surface reaction CH3Cl_ads → CH3_ads + Cl_ads on HfN(100), Hf/N termination
functional: RPBE//rev-vdW-DF2
remark: not checked against measurements
ΔrE for separately adsorbed species: -3.02 eV

amorphous-phase MgAl2O4, reaction Al-O + HF → Al-F + H-O of one molecule with one Al-O bond, search over bonds of this kind, lowest result
functional: rev-vdW-DF2 on r²SCAN+rVV10 geometries
remark: the same calculation in r2SCAN+rVV10 missed its lab check on reaction energies; a learned potential made the glass; the search is unsure in glasses with a metal; the attacked bond doesn't fully break; includes a lasting rearrangement of the glass
energy of the product minus that of the free molecule plus the empty glass: -1.87 eV

H2(ads) → 2 H(ads) on Mo(321) covered with 3.6 N(CH3)2 nm⁻², cell cross-section 1.11 nm^2
functional: RPBE//rev-vdW-DF2
remark: not checked against measurements; an adsorbed state may be short-lived; it may split as it lands
ΔrE for separately adsorbed species: -1.30 eV

cleavage of CH3CH(CH3)NC(CH2)NC(CH3)CH3* into CH3CH(CH3)NC(CH2)NC(CH2)CH3* and H* on Al/Cu-terminated η2-CuAl(001) (setting with b shortest and a longest)
functional: r²SCAN+rVV10//rev-vdW-DF2
remark: not checked against measurements
ΔrE for separately adsorbed species: -0.31 eV

the reaction ScCl3* → ScCl2* + Cl* on Sc/Si-terminated ScSi(010) (axes c < a < b)
functional: optB88-vdW//rev-vdW-DF2
remark: this method puts whole depositions too far uphill
ΔrE for separately adsorbed species: 0.62 eV

amorphous-phase Al2SiO5, reaction Si-O + H2 → Si-H + H-O of one molecule with one Si-O bond, search over bonds of this kind, lowest result
functional: PBE0-D3(BJ) on r²SCAN+rVV10 geometries
remark: the same calculation in r2SCAN+rVV10 missed its lab check on reaction energies; a learned potential made the glass; the search is unsure in glasses with a metal
energy of the product minus that of the free molecule plus the empty glass: 0.31 eV

hydroxylated monoclinic HfO2(-111), OH_t = 2.3 nm⁻² and OH_br = 2.3 nm⁻² (t = terminal, br = bridging), etch step *Hf + *OH + HF(g) + HF(g) → *Hf-F + HF(g) + H2O(g) (HF turning OH into H2O, with a second HF as the proton's relay), 1.31 nm^2 surface supercell
functional: r²SCAN+rVV10
remark: not checked against measurements
reaction energy from the separated reactants to the separated products: -0.20 eV
reaction energy from the separated reactants to the separated products, at the best site found: -0.56 eV
reaction energy to the adsorbed products, referenced to the separated reactants, excluding desorption: -2.73 eV

adsorbed SiH2Cl2 → adsorbed SiH2Cl + adsorbed Cl on Co/Si-terminated CoSi(100) bearing 1.3 iPr-amd ligands per nm², 1.56 nm² cell, iPr-amd: N,N'-diisopropylacetamidinate
functional: rev-vdW-DF2
remark: not checked against measurements; it may split as it lands
ΔrE for separately adsorbed species: -0.38 eV

the reaction SiI2OCH(CH3)2* → CH3CH(CH3)O* + SiI2* on Si/Ti-terminated Ti5Si3(0001)
functional: RPBE//rev-vdW-DF2
remark: not checked against measurements; the program warned about an electronic state
ΔrE for separately adsorbed species: -0.90 eV

Si(100)-(2×1), with one H on each dimer atom, etch step F2(g) → F (on the site's neighbour Si) + F (on the site's neighbour Si), with the surface's Si-Si and As-Si parted (the first reaction of F2 near the Si-Si back bond of (*Si)2(*SiH)SiH; doped with As; As in place of a subsurface Si, two bonds from the site), 1.18 nm² cell
functional: r²SCAN+rVV10
remark: not checked against measurements; a state is metallic, and so sensitive to the k-mesh; for very heavy doping, and the dopant's effect is uncertain by about 0.1 eV
energy of the product state with respect to the non-interacting reactants: -7.09 eV

m-ZrO2(-111) fluorinated to 18.0 F per nm², ligand transfer F* + AlCl(CH3)2 → Cl* + AlF(CH3)2, which hands Cl to a top Zr atom (originally bonded to 5 F and 3 O; already with 1 Cl in place of as many F), 1.33 nm^2 surface supercell
functional: r²SCAN+rVV10
remark: not checked against measurements; the ligand ends on another atom; the starting surface has a lower form; the surface is metastable, as it has a lower form
E(separated products) − E(most strongly bound state found): 1.96 eV

surface reaction CH3C(CH)C(CH2)CH3_ads → CH3C(CH)C(CH)CH3_ads + H_ads on RuAl(110), Al/Ru termination
functional: optB88-vdW//rev-vdW-DF2
remark: not checked against measurements
ΔrE for separately adsorbed species: -0.18 eV

H loss from adsorbed HCOOH to give COOH* and H* on Ru(0001) after preadsorption of 1.9 C5H5 per nm², cell cross-section 1.59 nm^2
functional: optB88-vdW//rev-vdW-DF2
remark: not checked against measurements
ΔrE for separately adsorbed species: -0.80 eV

SiF4* → SiF3* + F* on Cl-precovered, Si-terminated TaSi2(10-12) (3.9 Cl/nm²), cell cross-section 1.53 nm^2
functional: r²SCAN+rVV10//rev-vdW-DF2
remark: not checked against measurements
ΔrE for separately adsorbed species: -0.48 eV

SiCl3I* → SiCl2I* + Cl* on the Si/Ti-terminated C54-TiSi2(131) surface (lattice parameters a < b < c)
functional: optB88-vdW//rev-vdW-DF2
remark: not checked against measurements; an adsorbate has partly split
ΔrE for separately adsorbed species: -1.43 eV

surface reaction CHCHCHC(a) → CCHCHC(a) + H(a) on the Si termination of hexagonal MoSi2(10-11)
functional: r²SCAN+rVV10//rev-vdW-DF2
remark: not checked against measurements
ΔrE for separately adsorbed species: 0.11 eV